formula, space group, functional, result
Y2Pt2Sn, No. 71, HSE12s, calculated band gap 0.00 eV
Pb2CaSbBr2Cl, No. 123, LAK, volume 35.8 Å³/atom
NiPdAg2O4, No. 10, DFT (LDA), calculated band gap 0.00 eV
Nb2Al3, P4/m, optB88-vdW, density of states within about 0.2 eV of the Fermi level 0.517 states/eV per atom